When the transition state for diffusion of F into the Si-terminated C49-TiSi2(021) surface (axes a < c < b, 1.2 F atoms/nm², between its most stable site up to 2.37 Å deep and that 2.37 to 4.73 Å deep) is calculated with rev-vdW-DF2 (remark: the real surface would probably be partly covered by its own adatoms), the lower of the two F vibrational frequencies perpendicular to the path (host atoms fixed) is 245 cm-1 and the wavenumber ν̃ of the higher of two localised F modes across the path in a static lattice is 570 cm-1.